First-principles data

Crystal; Symmetry; Theory; Result
PbBi2Te2S2; R-3m; r2SCAN+rVV10; "nearest neighbours (Pb–S) 2.97 Å; nearest neighbours (Bi–S) 3.01 Å; nearest neighbours (Bi–Te) 3.03 Å"
NaCd2AlS4; I-42m; r2SCAN shifted to the HSE06 gap; "refractive index at 589 nm (across c) 2.23; refractive index at 589 nm (along c) 2.20"